BaMgZn2Ga (space group #44) | r²SCAN | principal EFG component Vzz at the Ba site: 6.84 ×10²¹ V/m² | asymmetry parameter of the electric field gradient at Ba: 0.02 | size of the Ba NMR quadrupolar coupling CQ: 39.1 MHz | position of the highest-frequency peak in the barium NQR spectrum: 19.5 MHz | principal EFG component Vzz at the Mg site: 0.65 ×10²¹ V/m² | asymmetry parameter of the electric field gradient at Mg: 0.73
LaAg(SeO4)2 (space group #164) | r²SCAN | principal EFG component Vzz at the Ag site: -1.19 ×10²¹ V/m² | asymmetry parameter of the electric field gradient at Ag: 0.00 | principal EFG component Vzz at the La site: -8.92 ×10²¹ V/m² | asymmetry parameter of the electric field gradient at La: 0.00 | size of the La NMR quadrupolar coupling CQ: 44.4 MHz | position of the highest-frequency peak in the lanthanum NQR spectrum: 9.52 MHz
Cs2CrBr2Cl4 (space group #69) | r2SCAN+U+rVV10 | principal EFG component Vzz at the Cs site: 1.59 ×10²¹ V/m² | asymmetry parameter of the electric field gradient at Cs: 0.91 | size of the Cs NMR quadrupolar coupling CQ: 0.132 MHz | position of the highest-frequency peak in the cesium NQR spectrum: 0.026 MHz | principal EFG component Vzz at the Cr site: -4.28 ×10²¹ V/m² | asymmetry parameter of the electric field gradient at Cr: 0.46
In2SnTe (space group #122) | r2SCAN+rVV10 | principal EFG component Vzz at the In site: -20.3 ×10²¹ V/m² | asymmetry parameter of the electric field gradient at In: 0.45 | size of the In NMR quadrupolar coupling CQ: 379 MHz | position of the highest-frequency peak in the indium NQR spectrum: 62.2 MHz | principal EFG component Vzz at the Sn site: -0.87 ×10²¹ V/m² | asymmetry parameter of the electric field gradient at Sn: 0.00